Cs1 Na2 Sb1 in Fm-3m, #225 by HSEsol → calculated E_g^dir 1.46 eV, calculated density 3.94 g/cm^3, energy above the lowest-energy combination of other phases 45 meV/atom
Hf3Ni2PtSn3 in Imm2 by r2SCAN → magnetic moment per atom 0.00 Bohr magnetons per atom
La2FeMoO8 in I-4 by r2SCAN+U → heat of formation -2.63 eV/atom
MgAu8Sb in P4/m by r2SCAN+rVV10 → cell volume per atom 17.9 Å³/atom
In3AlAs2P2 in Pmc21 by mBJ → calculated offset of the smallest direct gap above E_g from the modified Becke–Johnson (mBJ) potential 0.00 eV
Co3 Mn2 Ni1 Si2 in Pn-3m, #224 by r2SCAN → magnetic moment per atom 1.38 Bohr magnetons per atom
La2 Mo1 O6 in Ccce, #68 by r2SCAN → calculated density 5.78 g/cm^3, energy above the lowest-energy combination of other phases -66 meV/atom, cohesive energy per atom 6.57 eV/atom
Ag1 As2 Li1 Mn2 in P4/nmm, #129 by r2SCAN → calculated density 5.59 g/cm^3, cohesive energy per atom 3.23 eV/atom
K1 N7 P4 in Pnma, #62, gap: HSE06, wavelength: 589, thickness: 500 by r2SCAN with independent particles and HSE06's gap, at 589 nm → refractive index n at 589 nm (below the direct band gap) 1.96, refractive-index anisotropy Δn at 589 nm (when below the direct energy gap) 0.041
H1 Mn1 O2 in P1, #1 by r2SCAN+U → calculated density 4.25 g/cm^3 [measured: H1 Mn1 O2 (monoclinic, P21/c): density = 4.3 g/cm³ (298 K)]
Fe2MoGa in Fm-3m by r2SCAN → maximum atomic magnetic moment μ_max 2.43 μ_B, volume magnetization μ_0M 0.00 T, abs(P(E_F)) 0.0 %, energy gain of the FM state over the most stable alternative spin configuration -281 meV per magnetic atom
CsLi3Te2 in P4/nmm by an optimally tuned hybrid (PBE-based) → tuned short-range exact-exchange admixture 44.9 %, Wannier function spread (tuning orbital) 3.34 Å²
Ba1 Si1 Tc1 in P4/nmm, #129 by PBE → calculated density 4.86 g/cm^3, energy above the lowest-energy combination of other phases 45 meV/atom, cohesive energy per atom 4.75 eV/atom, Fermi-level density of states 1.29 per eV per atom
Br5 Mn4 N1 in P1, #1 by r2SCAN+U+rVV10 → maximum atomic magnetic moment μ_max 4.04 μ_B, volume magnetization μ_0M 0.23 T, energy gain of the FM state over the most stable alternative spin configuration -98 meV per magnetic atom
Pa1 Ti1 U1 in P63/mmc, #194 by r2SCAN → K_0 98 GPa
La10Tl3I4 in P31m by r2SCAN → calculated density 7.44 g/cm^3, energy above the lowest-energy combination of other phases 52 meV/atom, cohesive energy per atom 3.75 eV/atom, Fermi-level density of states 0.96 per eV per atom